| Formula | System | Method | Remark | Minimum bond distance r_min(C–C) [Å] | Upper end of the C–C bond-length range [Å] | Δz above the uppermost heavy atom of the adsorbate-free surface [Å] |
|---|---|---|---|---|---|---|
| dried amorphous SiO2 surface with strained, exposed Si and a free OH density of 1.4 nm⁻² | C atom (bonded to 3 C) of intact adsorbed benzaldehyde, adsorbate coverage of 0.69 per nm² | r2SCAN+rVV10 | one small patch, and a learned potential made the glass; the surface is metastable, as it has a lower form; at best metastable, as a reacted form is lower | 1.41 | 1.43 | 0.5 |